- LiNbO₂ in P6₃/mmc, #194, at a pressure of 8 GPa: PET-MAD-S 1.6 (machine-learned potential) directionally averaged lattice thermal conductivity κL at 300 K 22.61 W m-1 K-1, lattice thermal conductivity perpendicular to the c axis at 300 K 30.45 W m-1 K-1, c-axis phonon thermal conductivity κph at T = 300 K 6.946 W m-1 K-1, average κL at 300 K (isotopically pure) 22.83 W m-1 K-1
- antifluorite Rb₂S in Fm3̄m, #225, at a pressure of 2 GPa: PET-MAD-S 1.6+D3(BJ) (machine-learned potential) directionally averaged lattice thermal conductivity κL at 300 K 5.427 W m-1 K-1, average κL at 300 K (isotopically pure) 5.481 W m-1 K-1
- SrZn₂N₂ in P3̄m1, #164: PET-OMAD-S (machine-learned potential) directionally averaged lattice thermal conductivity κL at 300 K 8.649 W m-1 K-1, lattice thermal conductivity perpendicular to the c axis at 300 K 8.492 W m-1 K-1, c-axis phonon thermal conductivity κph at T = 300 K 8.963 W m-1 K-1, average κL at 300 K (isotopically pure) 8.875 W m-1 K-1
- dolomite CaMgC₂O₆ in R3̄, #148, at a pressure of 6 GPa: PET-MAD-S 1.6 (machine-learned potential) directionally averaged lattice thermal conductivity κL at 300 K 7.856 W m-1 K-1, lattice thermal conductivity perpendicular to the c axis at 300 K 8.232 W m-1 K-1, c-axis phonon thermal conductivity κph at T = 300 K 7.103 W m-1 K-1, average κL at 300 K (isotopically pure) 7.910 W m-1 K-1; vs lab value: CaMgC2O6 (dolomite, R-3) at ambient pressure: thermal conductivity 5.5 W/(m K) (polycrystal, 298 K, average over crystal orientations), thermal conductivity 4.7 W/(m K) (single crystal, in the basal plane, 298 K), thermal conductivity 4.3 W/(m K) (single crystal, along c, 298 K)